Simulation summary

compound  symmetry  lab value  theory  result
Co2Cu2InGa  P-6m2  -  MACE-MPA-0 (machine-learned potential)  c44 34.86 GPa
SnGe  P3m1, No. 156  -  GFN1-xTB (tight binding)  c44 15.30 GPa; VRH Poisson's ratio 0.404; calculated Vickers hardness (empirical relation) 1.823 GPa; polycrystalline longitudinal elastic wave velocity vl 3.665 km s⁻¹; speed of sound (shear waves, polycrystal) 1.471 km s⁻¹; elastic-constant Debye temperature TD 162.4 K
ZnHgSiS4  I-4, No. 82  -  PET-OMAD-S (machine-learned potential)  c44 29.92 GPa
indium(II) sulfide  Fm-3m, No. 225  -  DFT-PBE  c44 18.26 GPa
NiFe4  R-3m, No. 166  -  SevenNet-0 (machine-learned potential)  c44 57.78 GPa; VRH Poisson's ratio 0.317; polycrystalline longitudinal elastic wave velocity vl 5.356 km s⁻¹; speed of sound (shear waves, polycrystal) 2.771 km s⁻¹; elastic-constant Debye temperature TD 414.6 K
KClF4  I4/mcm  -  PET-MAD-S 1.6 (machine-learned potential)  c44 9.94 GPa; VRH Poisson's ratio 0.330; polycrystalline longitudinal elastic wave velocity vl 3.682 km s⁻¹; speed of sound (shear waves, polycrystal) 1.854 km s⁻¹; elastic-constant Debye temperature TD 242.0 K
RhCaO2S  P4/mmm, No. 123  -  MACE-MPA-0 (machine-learned potential)  c44 17.91 GPa; VRH Poisson's ratio 0.317; polycrystalline longitudinal elastic wave velocity vl 5.449 km s⁻¹; speed of sound (shear waves, polycrystal) 2.819 km s⁻¹; elastic-constant Debye temperature TD 375.0 K
SnPdAuIn  P3m1, No. 156  -  MACE-MPA-0 (machine-learned potential)  c44 31.47 GPa; VRH Poisson's ratio 0.388; polycrystalline longitudinal elastic wave velocity vl 3.190 km s⁻¹; speed of sound (shear waves, polycrystal) 1.364 km s⁻¹; elastic-constant Debye temperature TD 163.8 K
Al7P3As2Sb2  R3m, No. 160  -  SevenNet-0 (machine-learned potential)  c44 19.29 GPa; VRH Poisson's ratio 0.330; calculated Vickers hardness (empirical relation) 3.846 GPa; polycrystalline longitudinal elastic wave velocity vl 5.465 km s⁻¹; speed of sound (shear waves, polycrystal) 2.755 km s⁻¹; elastic-constant Debye temperature TD 319.4 K
L12 Ir3Zr  -  -  r2SCAN+SOC  c44 209.6 GPa; VRH Poisson's ratio 0.263; polycrystalline longitudinal elastic wave velocity vl 5.306 km s⁻¹; speed of sound (shear waves, polycrystal) 3.010 km s⁻¹; elastic-constant Debye temperature TD 399.9 K
simple cubic elemental bismuth  -  Bi (rhombohedral): Poisson's ratio 0.33 (polycrystal, derived from measured elastic moduli)  DFT-PBE  c44 5.40 GPa; VRH Poisson's ratio 0.337
Ga2In2SSe3  R3m, No. 160  -  PET-OMAD-S+D3(BJ) (machine-learned potential)  c44 5.95 GPa